Computed values

Compound, Space group, Case, Functional, Remark, ΔE relative to the C2/m configuration [meV atom⁻¹]
Ta2SnS6, P1, Cm order, rVV10, -, -2.146
PtNb2S6, P1, -, BEEF-vdW, doubtful: it includes the strain energy of another functional's geometry, -3.450